Simulation summary

Nb2RuPd5 (Pbam), neutral N interstitial, 32-atom cell, from the pure elements by r2SCAN meta-GGA → defect formation energy 0.70 eV